First-principles data

AM05 gives Ti3RuCu4 (P4/mmm) a magnetization M of 0.0 μB per atom.
rVV10 gives PtAgC<sub>4</sub>N<sub>4</sub> (#63) (cell parameters taken from NiAgC<sub>4</sub>N<sub>4</sub>) (remark: without LO-TO splitting) a maximum zone-center phonon frequency (no LO-TO splitting) of 2273 cm-1.
PBEsol predicts that Ru2CuZn (P4mm) has a near-Fermi-level density of states (DOS, window half-width ≈ 0.2 eV) of 0.493 states/eV per atom, a Fermi-surface average of v<sub>F</sub> of 4.468 10⁵ m/s, a G<sub>Hill</sub> of 107.9 GPa, a Young's modulus (Voigt–Reuss–Hill average) of 276.7 GPa, an elastic modulus C<sub>11</sub> of 384.6 GPa and an elastic modulus C<sub>12</sub> of 111.5 GPa.
evGW0@r2SCAN gives MgHg<sub>2</sub>Zn<sub>3</sub>S<sub>6</sub> (#156) (external pressure of 2 GPa) a theoretical VBM–CBM gap of 2.0 eV.
PBEsol gives Y<sub>2</sub>RuNiZn (#44) (under biaxial strain of +2% in the (001) plane) a near-Fermi-level density of states (DOS, window half-width ≈ 0.2 eV) of 0.719 states/eV per atom, a total energy per atom referenced to zero strain of 7.299 meV atom⁻¹ and a mean in-plane stress σ<sub>∥</sub> (positive = tensile) of 2.962 GPa.
rSCAN predicts that W<sub>2</sub>MoSi<sub>2</sub>C<sub>5</sub> (#156) (remark: doubtful: it includes the strain energy of another functional's geometry) has a heat of formation of 0.3 eV per atom.
TM gives CdAt<sub>3</sub> (#5) a harmonic mean of the directional hole effective masses of 0.888 mₑ.
r2SCAN gives Ti<sub>2</sub>NbB<sub>2</sub> (#127) (cell parameters taken from Ti<sub>2</sub>VB<sub>2</sub>) a resistivity ρ at 300 K of 28 μΩ·cm.
r2SCAN predicts that RbWF<sub>6</sub> (#148) (remark: doubtful; without LO-TO splitting) has a maximum zone-center phonon frequency (no LO-TO splitting) of 688 cm-1.
CAM-B3LYP gives CaGaAlS<sub>4</sub> (#125) (remark: without LO-TO splitting) a maximum zone-center phonon frequency (no LO-TO splitting) of 508 cm-1.
SevenNet-l3i5 (machine-learned potential) predicts that BaCo2Si2 (I4/mmm) has a heat of formation of -0.5 eV per atom.
PBEsol predicts that Nb5WSn2 (P-4m2) (remark: doubtful) has a resistivity ρ at 300 K of 160 μΩ·cm.
PBEsol predicts that SrSn<sub>2</sub>Se<sub>3</sub> (#71) has an ω<sub>max</sub>(Γ) of the simulation cell of 174.7 cm-1.
PET-OMat-S (machine-learned potential) predicts that FeCo2Ga (Fm-3m) has a lowest q = 0 optical phonon frequency ν<sub>opt</sub> (minus sign if imaginary) of 209.0 cm-1.
SevenNet-0 (machine-learned potential) predicts that CuMgO2 (Cmme, no. 67) (uniaxial strain ε = +1.5% along [010]) has a total energy per atom referenced to zero strain of 1.125 meV atom⁻¹ and a uniaxial normal stress (compression negative) of 2.382 GPa.
LDA predicts that Cs<sub>2</sub>MoOF<sub>5</sub> (#107) (under biaxial strain of -1.2% in the (001) plane) has a maximum atom-resolved spin moment of 0.815 μB, a total energy per atom referenced to zero strain of 0.583 meV atom⁻¹ and a mean in-plane stress σ<sub>∥</sub> (positive = tensile) of -0.434 GPa.